Simulation summary

iron diantimonide (FeSb2) [Pnnm], (010) slab, thickness t = 12.9 Å
functional: r²SCAN+rVV10
remark: doubtful: it includes the strain energy of another functional's geometry
surface energy per unit area: 0.99 J/m^2

Al2As4Ba2Mg [C2/m]
functional: r2SCAN
E_form: -1.00 eV/atom

Ga2In2STe5 [Cm], neutral v_In center (next to 1 S and 3 Te), 30-atom simulation cell, with respect to the elemental phases
functional: r2SCAN
E_form: 1.86 eV

D023 zirconium trialuminide (100), thickness t = 6.0 Å
functional: LDA
remark: doubtful: it includes the strain energy of another functional's geometry
surface energy per unit area: 1.97 J/m^2

CuO6Pd3 [Cmmm], neutral Cu_i center, 30-atom simulation cell
functional: BEEF-vdW
N(E) within ~0.4 eV of EF: 0.334 states/eV per atom

HfZrO [P3m1], (11-20) surface, 6.5 Å film
functional: PBEsol
surface energy per unit area: 2.11 J/m^2

Cu5GaAl2 [I4/mmm], (100) surface, 6.3 Å film
functional: r2SCAN
surface energy per unit area: 1.22 J/m^2

Hf3S2Se8Ti2 [C2/m], 2D sheet, layer count 1
functional: r²SCAN+D3(BJ)
electron affinity χ: 5.41 eV

AlGa2NP2 [Cm], neutral P_i center, 36-atom simulation cell, with respect to the elemental phases
functional: r2SCAN
remark: doubtful: it includes the strain energy of another functional's geometry
E_form: -1.92 eV

ScPd2Ni [P4/mmm], neutral Pd-on-Ni antisite, 32-atom cell, from the pure elements
functional: PET-OMat-S (machine-learned potential)
E_form: -0.60 eV

Co5LaP3 [Cmcm]
functional: PBEsol
N(E) within ~0.4 eV of EF: 0.728 states/eV per atom

BiK4O12Ta3 [Im-3m], Mo_Ta center, substituted fraction x = 1/6
functional: r2SCAN
remark: doubtful
ΔE_sub: 3.61 eV

Mg3CdO4 [Pmn21], Cu substituting for Mg (site 2 of 2), 1 in 12
functional: PBEsol
remark: doubtful
calculated widest gap in the density of states around EF: 0.668 eV

AsTeY [Pnma], Bi_Te center, substituted fraction x = 1/8
functional: r2SCAN
remark: doubtful: the cells may differ in a second way, such as a distortion that only some of them made, so their differences needn't come from the stated change
a-axis lattice constant: 18.16 Å
unit cell dimension b: 4.121 Å
cell parameter along the c axis: 4.120 Å
doped-site bond distance d_avg, averaged over the 5 nearest neighbours: 3.201 Å
relative change in mean atomic volume: 0.037 %

AcBi2Li2Rb (11-20) [P-3m1], thickness t = 9.8 Å
functional: MACE-MPA-0 (machine-learned potential)
surface energy per unit area: 0.46 J/m^2

Al2CN5Ti8 [P-3m1], O_N center (site 3 of 3), x_O = 5%
functional: HSE06
N(E) within ~0.4 eV of EF: 0.230 states/eV per atom

BZr2 [R3m]
functional: r2SCAN
a-axis lattice constant: 3.209 Å
cell parameter along the c axis: 34.50 Å
density ρ: 6.258 g/cc
average nearest-neighbor distance: 2.506 Å
minimum distance between any two atoms: 1.853 Å

yttrium niobate (YNbO4) [P2/c]
functional: HSE06
calculated minimum direct energy gap: 5.315 eV
experiment: YNbO4 (C2/c): optical gap = 4.3 eV (luminescence excitation spectrum)

GaNi2S3 [Cc], neutral v_S center (site 3 of 3), 36-atom simulation cell
functional: r2SCAN
N(E) within ~0.4 eV of EF: 0.818 states/eV per atom

Bi2Pd5Sr (001) [Immm], thickness t = 11.5 Å
functional: r2SCAN
N(E) within ~0.2 eV of EF: 0.675 states/eV per atom

Y2Cu2GeSn [P3m1], (11-20) surface, 8.7 Å film
functional: HSE06
WF: 3.60 eV

SrB2S4 [Cc], Bi substituting for S (site 2 of 4), 1 in 24
functional: MVS
total spin magnetic moment of the cell: 1.015 μB
maximum site-projected spin moment: 0.432 μB

As4B2GaIn [P1]
functional: r²SCAN-L
calculated widest gap in the density of states around EF: 0.356 eV
calculated E_LUMO − E_HOMO: 0.356 eV

BiSbSeTe2, neutral v_Sb center (site 3 of 3) in a sheet, 30-atom simulation cell
functional: r2SCAN
remark: doubtful: the cell, or its vacuum, may be too small for this result
WF: 5.35 eV